Within HSE06, the strontium–copper complex (Sr(Hf)–Cu(i)) in m-hafnium oxide (charge +2, spin 1/2, about C1 symmetry, nucleus: Hf with 7 O at 2.01 to 2.45 Å, 2.04 Å from the atom with the most spin) (remark: the isotropic part lacks core polarization) is found to have an A_iso(¹⁷⁷Hf) of -23.8 MHz and a ¹⁷⁷Hf dipolar HFC A_dip (A∥ = A_iso + 2A_dip) of -0.97 MHz.